NaPt2Si2 (space group I4/mmm)
functional: DFT (LDA)
shear modulus G: 20 GPa
elastic modulus: 56 GPa

Sn₂PbGeTe₄ (space group Cm)
functional: r2SCAN+rVV10
shear modulus G: 21.9 GPa
elastic modulus: 54.2 GPa

Co4RhIr (space group P4/mmm)
functional: DFT-r2SCAN
shear modulus G: 90 GPa

Pt₂ZnO₅ (space group Pmn2₁)
functional: DFT-PBEsol
shear modulus G: 67 GPa
elastic modulus: 182 GPa

CuGeSiBAs₄ (space group I-4)
functional: DFT-r2SCAN
shear modulus G: 60 GPa
elastic modulus: 147 GPa

CuNb₂C (space group P6₃/mmc)
functional: DFT-PBEsol
shear modulus G: 48 GPa
elastic modulus: 134 GPa

AlInBeSiAs₄ (space group I-4)
functional: r2SCAN+rVV10
shear modulus G: 47 GPa
elastic modulus: 117 GPa

Ir₂CoVTaMgSb₃ (space group Pna2₁)
functional: DFT-r2SCAN
shear modulus G: 45 GPa
elastic modulus: 121 GPa

TiHfLa₂O₄N₂ (space group P2₁)
functional: DFT-r2SCAN
shear modulus G: 98 GPa
elastic modulus: 249 GPa

scheelite-type BaMoO4 (space group I41/a)
functional: r2SCAN+U
shear modulus G: 26 GPa
elastic modulus: 68 GPa

Ni2Be2P (space group P3m1)
functional: DFT-r2SCAN
shear modulus G: 93.4 GPa
elastic modulus: 238 GPa

Ba₂CsI₅ (space group P2₁/c)
functional: r2SCAN+rVV10
shear modulus G: 9 GPa
elastic modulus: 22 GPa

Sc₂AuZn₄NaO₈ (space group R-3m)
functional: DFT-PBEsol
shear modulus G: 48 GPa
elastic modulus: 129 GPa

Al₂Au₂SrBa₂O₅ (space group P1)
functional: DFT-r2SCAN
shear modulus G: 36 GPa
elastic modulus: 93 GPa

SnNa₃Cl₇ (space group Cm)
functional: r2SCAN+rVV10
shear modulus G: 4 GPa
elastic modulus: 11 GPa

SnO (space group P31c)
functional: r2SCAN+rVV10
shear modulus G: 24 GPa
elastic modulus: 62 GPa

Mo₂LiNaO₄ (space group C2/m)
functional: r2SCAN+U
shear modulus G: 52 GPa
elastic modulus: 135 GPa

FeSeS (space group Pbca)
functional: r2SCAN+rVV10
shear modulus G: 120 GPa
elastic modulus: 281 GPa

W₄SnTi₄Pb₃O₂₄ (space group P1)
functional: DFT-r2SCAN
shear modulus G: 57 GPa
elastic modulus: 147 GPa

Ba2AuP (space group I41/amd)
functional: r2SCAN+rVV10
shear modulus G: 14 GPa
elastic modulus: 37 GPa

B1 CrN
functional: DFT-r2SCAN
shear modulus G: 193 GPa
elastic modulus: 467 GPa
experiment: Young's modulus = 400 GPa (298 K)

CdAu₂Pd₃ (space group P4/nmm)
functional: DFT-r2SCAN
shear modulus G: 37 GPa
elastic modulus: 102 GPa

MoO₅S (space group P-1)
functional: r2SCAN+U
shear modulus G: 48 GPa
elastic modulus: 116 GPa

Th₃As₂Se (space group Immm)
functional: r2SCAN+rVV10
shear modulus G: 44 GPa
elastic modulus: 117 GPa